Relaxed structures from a DFT study of the etch step (*Cl)(*SH)2ZnCl → the surface without it + ZnCl2(g) (ZnCl2 leaving; once the site has reacted with 2 HCl) on bare zinc-blende ZnS(110)

They can include metastable forms and reference structures, such as a clean host or a free molecule. Learned potentials proposed many of the starting structures, and made any amorphous part.

A slab (ClHS30Zn30), relaxed in r2SCAN+rVV10 with the first 24 atoms held:
62
Lattice="11.3905 0 0 0 10.7391 0 0 0 22.5" pbc="T T F"
S 1.898 3.935 6
S 5.695 3.935 6.001
S 9.492 3.935 6
S 1.898 9.304 6
S 5.695 9.304 6.001
S 9.492 9.304 6
Zn 0 5.002 6.551
Zn 3.797 5.002 6.551
Zn 7.594 5.002 6.551
Zn 0 10.372 6.551
Zn 3.797 10.372 6.551
Zn 7.594 10.372 6.551
S 0 1.351 8.039
S 3.797 1.351 8.039
S 7.594 1.351 8.039
Zn 1.899 2.705 7.959
Zn 5.695 2.704 7.959
Zn 9.492 2.705 7.959
S 0 6.721 8.039
S 3.797 6.72 8.039
S 7.594 6.72 8.039
Zn 1.899 8.074 7.959
Zn 5.695 8.073 7.959
Zn 9.492 8.074 7.959
Zn 7.587 0.009 9.944
Zn 11.379 0.006 9.927
S 1.901 3.994 9.941
S 5.702 3.994 9.933
S 9.482 4.006 9.926
Zn 0 5.349 9.923
Zn 3.805 5.351 9.928
Zn 7.585 5.376 9.936
S 1.902 9.4 9.906
S 5.696 9.379 9.921
S 9.49 9.38 9.934
Zn 3.82 0.021 9.968
Zn 1.911 7.986 11.743
S 0.003 1.39 11.803
S 3.81 6.701 11.831
S 7.57 6.745 11.814
S 11.372 6.724 11.812
S 3.809 1.314 11.873
S 7.593 1.332 11.855
Zn 1.958 2.707 11.942
Zn 5.678 2.696 11.914
Zn 9.466 2.719 11.902
Zn 5.663 8.13 11.908
Zn 9.47 8.074 11.893
Zn 3.803 4.974 13.334
Zn 7.579 5.026 13.298
Zn 11.384 4.993 13.292
Zn 11.233 10.455 13.28
Zn 7.575 10.352 13.359
S 1.925 9.494 13.577
S 9.479 3.955 13.849
Zn 4.077 0.125 13.892
S 5.71 3.935 13.865
S 1.882 3.958 13.877
S 5.701 9.27 13.883
S 9.484 9.266 13.896
H 1.732 8.693 14.64
Cl 3.613 1.219 15.688

A slab (Cl2H2S30Zn30), relaxed in r2SCAN+rVV10 with the first 24 atoms held:
64
Lattice="11.3905 0 0 0 10.7391 0 0 0 22.5" pbc="T T F"
S 1.898 3.935 6
S 5.695 3.935 6.001
S 9.492 3.935 6
S 1.898 9.304 6
S 5.695 9.304 6.001
S 9.492 9.304 6
Zn 0 5.002 6.551
Zn 3.797 5.002 6.551
Zn 7.594 5.002 6.551
Zn 0 10.372 6.551
Zn 3.797 10.372 6.551
Zn 7.594 10.372 6.551
S 0 1.351 8.039
S 3.797 1.351 8.039
S 7.594 1.351 8.039
Zn 1.899 2.705 7.959
Zn 5.695 2.704 7.959
Zn 9.492 2.705 7.959
S 0 6.721 8.039
S 3.797 6.72 8.039
S 7.594 6.72 8.039
Zn 1.899 8.074 7.959
Zn 5.695 8.073 7.959
Zn 9.492 8.074 7.959
Zn 7.594 0.018 9.936
Zn 11.389 0.019 9.936
S 1.901 3.973 9.948
S 5.692 3.972 9.949
S 9.492 4.011 9.917
Zn 0.019 5.344 9.924
Zn 3.797 5.321 9.921
Zn 7.574 5.344 9.925
S 1.906 9.418 9.893
S 5.687 9.417 9.893
S 9.492 9.388 9.941
Zn 3.797 0.11 10.03
Zn 1.928 7.995 11.693
Zn 5.666 7.995 11.694
S 0.033 1.409 11.809
S 7.56 1.409 11.809
S -0.001 6.71 11.825
S 3.797 6.684 11.801
S 7.595 6.711 11.825
Zn 9.492 2.733 11.886
Zn 9.492 8.049 11.863
S 3.796 1.185 12.018
Zn 2.081 2.692 11.971
Zn 5.513 2.691 11.971
Zn 0.033 4.96 13.315
Zn 7.56 4.961 13.314
Zn 7.736 10.496 13.273
Zn 11.247 10.496 13.273
Zn 3.797 5.282 13.689
S 1.811 9.299 13.721
S 5.782 9.3 13.721
S 9.492 3.944 13.844
S 1.932 3.968 13.877
S 5.662 3.968 13.877
S 9.492 9.274 13.887
H 1.197 8.324 14.419
H 6.396 8.324 14.419
Zn 3.796 9.172 15.149
Cl 3.796 6.912 15.46
Cl 3.797 10.644 16.677

A slab (H2S30Zn29), relaxed in r2SCAN+rVV10 with the first 24 atoms held:
61
Lattice="11.3905 0 0 0 10.7391 0 0 0 22.5" pbc="T T F"
S 1.898 3.935 6
S 5.695 3.935 6.001
S 9.492 3.935 6
S 1.898 9.304 6
S 5.695 9.304 6.001
S 9.492 9.304 6
Zn 0 5.002 6.551
Zn 3.797 5.002 6.551
Zn 7.594 5.002 6.551
Zn 0 10.372 6.551
Zn 3.797 10.372 6.551
Zn 7.594 10.372 6.551
S 0 1.351 8.039
S 3.797 1.351 8.039
S 7.594 1.351 8.039
Zn 1.899 2.705 7.959
Zn 5.695 2.704 7.959
Zn 9.492 2.705 7.959
S 0 6.721 8.039
S 3.797 6.72 8.039
S 7.594 6.72 8.039
Zn 1.899 8.074 7.959
Zn 5.695 8.073 7.959
Zn 9.492 8.074 7.959
Zn 0.001 0 9.925
Zn 7.592 0 9.925
S 1.903 3.984 9.947
S 5.69 3.984 9.947
S 9.492 4.011 9.925
Zn 3.797 5.348 9.922
Zn 0.018 5.353 9.923
Zn 7.576 5.352 9.923
S 1.909 9.4 9.907
S 5.684 9.4 9.907
S 9.492 9.374 9.936
Zn 3.797 0.09 10.019
S 0.012 1.366 11.81
S 7.582 1.366 11.809
S 0.014 6.723 11.818
S 3.797 6.723 11.826
S 7.58 6.723 11.818
Zn 1.915 8.083 11.808
Zn 5.678 8.083 11.808
Zn 2.025 2.625 11.914
Zn 5.569 2.625 11.914
Zn 9.492 2.701 11.88
Zn 9.492 8.045 11.875
S 3.796 1.2 11.989
Zn 0.012 4.968 13.265
Zn 3.797 4.975 13.289
Zn 7.582 4.968 13.265
Zn 7.671 10.396 13.257
Zn 11.313 10.396 13.257
S 9.492 3.935 13.837
S 1.896 9.385 13.78
S 5.698 9.386 13.78
S 1.9 3.93 13.853
S 5.693 3.93 13.853
S 9.492 9.264 13.874
H 1.295 8.417 14.502
H 6.298 8.419 14.502
